{"formula": "Zr3SeS5", "sg": "R3", "case": "+1% biaxial strain in the (0001) plane, other dimensions held", "xc": "PET-OMAD-S+D3(BJ) (machine-learned potential)", "energy relative to the unstrained cell [meV/atom]": 2.092, "mean in-plane stress, positive in tension [GPa]": 1.581}
{"formula": "ZrMoS3Te", "sg": "P3m1", "xc": "LDA", "magnetic moment [μB/atom]": 0.00}
{"formula": "cubic CoV", "sg": "Pm-3m, no. 221", "xc": "HSE06", "volume [Å³/atom]": 12.3}
{"formula": "tetragonal AsBa4ITe2", "sg": "I4/mmm, no. 139", "xc": "LDA", "electron effective mass [m_e]": 0.29}
{"formula": "tetragonal Mg4Sr", "sg": "I4/m, no. 87", "xc": "r2SCAN", "lattice constant a [Å]": 7.226, "lattice constant c [Å]": 5.377, "density [g/cm³]": 2.186, "mean distance to the nearest neighbour [Å]": 3.000}
{"formula": "tetragonal LuO8Si2Ta", "sg": "I-4m2, no. 119", "xc": "PBEsol", "electron effective mass [m_e]": 1.80}
{"formula": "orthorhombic Ba2CoO3", "sg": "Immm, no. 71", "xc": "PBEsol", "formation energy [eV/atom]": -2.08}
{"formula": "tetragonal La6MnN2Zn", "sg": "I4/mmm, no. 139", "xc": "PBEsol+SOC", "density of states within about 0.4 eV of the Fermi level [states/eV per atom]": 0.952, "largest spin moment on one atom [μB]": 3.507, "largest orbital moment on one atom, in size [μB]": 0.012}
{"formula": "TiNi2Si2", "sg": "P4/mbm", "case": "on the lattice of MoNi2Si2", "xc": "LDA", "density of states within about 0.2 eV of the Fermi level [states/eV per atom]": 0.616}
{"formula": "trigonal Cl6Mo", "sg": "P-31m, no. 162", "xc": "PBE0", "calculated band gap [eV]": 2.69}
{"formula": "hexagonal GaNiO3", "sg": "P6_3/mmc, no. 194", "case": "under biaxial strain of +1% in the (11-20) plane, other dimensions fixed", "xc": "HSE06", "remark": "doubtful", "calculated band gap [eV]": 1.37}
{"formula": "InAsO4", "sg": "Cmcm", "xc": "LDA", "bulk modulus [GPa]": 81}
{"formula": "rhombohedral CSY2", "sg": "R3m, no. 160", "case": "biaxial ε∥ = -1.5%, (11-20) plane", "xc": "r2SCAN", "volume [Å³/atom]": 18.8}
{"formula": "rhombohedral CsF6I", "sg": "R-3, no. 148", "case": "biaxial ε∥ = -1%, (10-10) plane", "xc": "vdW-DF3-opt2", "calculated band gap [eV]": 4.03}
{"formula": "orthorhombic BNi", "sg": "Cmcm, no. 63", "xc": "r2SCAN-L", "calculated band gap [eV]": 0.00, "experiment": "band gap 0 eV (metallic, no gap)"}
{"formula": "monoclinic AlB2N3", "sg": "Cm, no. 8", "case": "under 5 GPa", "xc": "r2SCAN+rVV10", "lowest optical phonon at the zone centre (negative if imaginary) [cm⁻¹]": 153.1, "mean lattice thermal conductivity at 300 K [W/(m K)]": 187.4, "mean lattice thermal conductivity at 300 K with a single isotope of each element [W/(m K)]": 196.4}
{"formula": "tetragonal Ge3Si", "sg": "P-4m2, no. 115", "case": "under 6 GPa", "xc": "GFN1-xTB (tight binding)", "volume [Å³/atom]": 22.2}
{"formula": "monoclinic Cd3MgS3Se", "sg": "Pm, no. 6", "xc": "PET-MAD-S 1.6 (machine-learned potential)", "shear modulus (Hill average) [GPa]": 16.74, "Young's modulus (Hill average) [GPa]": 45.74, "Poisson's ratio (Hill average)": 0.366, "longitudinal speed of sound in a polycrystal [km/s]": 4.258, "transverse speed of sound in a polycrystal [km/s]": 1.956, "elastic Debye temperature [K]": 223.1}
{"formula": "rhombohedral BeS4SeZn4", "sg": "R3m, no. 160", "xc": "HSE06", "calculated band gap [eV]": 3.03}
{"formula": "tetragonal Au2MgMnN2Ni4", "sg": "I4/mmm, no. 139", "case": "under biaxial strain of -3% in the (100) plane, other dimensions fixed", "xc": "HSE03", "remark": "not the ground state", "magnetic moment [μB/atom]": 0.55}
{"formula": "monoclinic AsIn2P", "sg": "Cm, no. 8", "xc": "PBEsol", "volume [Å³/atom]": 26.7}
{"formula": "HfSn2PtS8", "sg": "C2/m", "case": "+3% biaxial strain in the (100) plane, other dimensions held", "xc": "PET-OMAD-S (machine-learned potential)", "lowest optical phonon at the zone centre (negative if imaginary) [cm⁻¹]": -39.98}
{"formula": "BiSbTe2Br2", "sg": "Pm", "xc": "r2SCAN+D3(BJ)", "highest zone-centre vibration of the computed cell [cm⁻¹]": 176.9, "energy of mixing from SbTeBr and BiTeBr in the P21/m structure [meV/atom]": -0.645}
{"formula": "Sr2Au2CoO2S2", "sg": "I4/mmm", "xc": "HSE06", "magnetic moment [μB/atom]": 0.33}